{"compound": "zinc blende Al0.67Sc0.33N with Be on 4.17% of the cation sites and O on 4.17% of the anion sites", "system": "stress-free, one quasi-random Al30Sc16Be2N46O2 cell", "method": "r2SCAN+rVV10", "effective coordination number (ECN) of Al": 4.0, "average length of bonds to Al [angstrom]": 1.906, "effective coordination number (ECN) of Sc": 4.0, "average length of bonds to Sc [angstrom]": 2.069, "effective coordination number (ECN) of Be": 3.0, "average length of bonds to Be [angstrom]": 1.734}
{"compound": "layered hexagonal phase of AlN with a scandium cation fraction of 50%, constrained to stay flat", "system": "clamped to the wurtzite phase's (0001) plane at -3% biaxial strain, one quasi-random Al24Sc24N48 cell", "method": "r2SCAN+rVV10", "effective coordination number (ECN) of Al": 3.4, "average length of bonds to Al [angstrom]": 1.837, "effective coordination number (ECN) of Sc": 4.2, "average length of bonds to Sc [angstrom]": 2.038, "effective coordination number (ECN) of N": 3.5, "average length of bonds to N [angstrom]": 1.919}
{"compound": "tetragonal (P42/nmc) ZrO2 with Al on 3.12% of the cation sites, Gd on 3.12% of the cation sites and compensating vacancies on 1.56% of the O sites", "system": "stress-free, one quasi-random Zr30AlGdO63 cell", "method": "r2SCAN+rVV10", "effective coordination number (ECN) of Al": 4.0, "average length of bonds to Al [angstrom]": 1.819, "effective coordination number (ECN) of Zr": 6.6, "average length of bonds to Zr [angstrom]": 2.149, "effective coordination number (ECN) of Gd": 7.8, "average length of bonds to Gd [angstrom]": 2.351}
{"compound": "w-AlN with 6.25% Si and 2.08% compensating vacancies on the cation sublattice", "system": "stress-free, one quasi-random Al44Si3N48 cell", "method": "r2SCAN+rVV10", "effective coordination number (ECN) of Al": 4.0, "average length of bonds to Al [angstrom]": 1.885, "effective coordination number (ECN) of Si": 3.9, "average length of bonds to Si [angstrom]": 1.764, "effective coordination number (ECN) of N": 3.9, "average length of bonds to N [angstrom]": 1.875}
{"compound": "polar orthorhombic (Pca21) ZrO2 with Al on 6.25% of the cation sites and compensating vacancies on 1.56% of the O sites", "system": "clamped to the polar phase's (111) plane at +2% biaxial strain, in its own lowest orientation, one quasi-random Zr30Al2O63 cell", "method": "r2SCAN+rVV10", "remark": "the best-oriented polar phase is strongly distorted", "effective coordination number (ECN) of Al": 5.1, "average length of bonds to Al [angstrom]": 1.914, "effective coordination number (ECN) of Zr": 6.4, "average length of bonds to Zr [angstrom]": 2.139, "effective coordination number (ECN) of O": 3.2, "average length of bonds to O [angstrom]": 2.122}
{"compound": "layered hexagonal phase of Al₀.₆₇Sc₀.₃₃N with an indium cation fraction of 4.17%, constrained to stay flat", "system": "stress-free, one quasi-random Al30Sc16In2N48 cell", "method": "r2SCAN+rVV10", "effective coordination number (ECN) of Al": 4.5, "average length of bonds to Al [angstrom]": 1.977, "effective coordination number (ECN) of Sc": 4.9, "average length of bonds to Sc [angstrom]": 2.114, "effective coordination number (ECN) of In": 4.9, "average length of bonds to In [angstrom]": 2.167}
{"compound": "tetragonal ZrO₂:Al,Ta (P42/nmc, 3.12% Al and 3.12% Ta relative to all cations)", "system": "stress-free, one quasi-random Zr30AlTaO64 cell", "method": "r2SCAN+rVV10", "effective coordination number (ECN) of Al": 4.0, "average length of bonds to Al [angstrom]": 1.832, "effective coordination number (ECN) of Zr": 6.5, "average length of bonds to Zr [angstrom]": 2.147, "effective coordination number (ECN) of Ta": 5.2, "average length of bonds to Ta [angstrom]": 1.981}
{"compound": "Al:HfO₂ in the antipolar Pbca phase, 18.8 cation% Al, with compensating V_O on 4.69% of O sites", "system": "stress-free, one quasi-random Hf26Al6O61 cell", "method": "r2SCAN+rVV10", "effective coordination number (ECN) of Al": 4.8, "average length of bonds to Al [angstrom]": 1.864, "effective coordination number (ECN) of Hf": 6.5, "average length of bonds to Hf [angstrom]": 2.119, "effective coordination number (ECN) of O": 3.1, "average length of bonds to O [angstrom]": 2.061}